Computed values

compound	symmetry	case	method	remark	result
KCdClBr$_{2}$	P2$_{1}$/m, no. 11	-	PBEsol	doubtful	reciprocal of the direction-averaged inverse hole effective mass 3.284 m₀
Be2Ta	P6/mmm	-	r2SCAN	-	ρ$_{0λ}$ within the basal plane 21.18 10⁻¹⁶ Ω m²; (ρλ)_c 6.474 10⁻¹⁶ Ω m²
PtRh$_{2}$	Cmcm, no. 63	-	TM	-	DOS within ~0.2 eV of E$_{F}$ 1.891 states/eV per atom
ordered HgS$_{0.75}$Te$_{0.25}$	P3m1, no. 156	-	HSE06	-	calculated E$_{g}$ 0.00 eV
ordered In$_{0.5}$Al$_{0.5}$Sn	P4/mmm, no. 123	-	PBEsol	-	average volume per atom 24.0 A^3/atom
CsLaTe$_{2}$O$_{8}$	P$\bar{3}$m1, no. 164	-	r2SCAN	-	average volume per atom 23.1 A^3/atom
RbBrF$_{2}$	P6$_{3}$/mmc, no. 194	-	PBEsol	-	E$_{form}$ -1.85 eV per atom
Cs$_{2}$K$_{3}$NaH$_{4}$F$_{2}$	C2, no. 5	+0.5% biaxial strain in the (001) plane	r2SCAN	-	lowest optical phonon frequency at Γ (imaginary shown as negative) -42.01 cm^-1; average electronic part of the relative permittivity 2.472; directionally averaged long-wavelength refractive index 1.572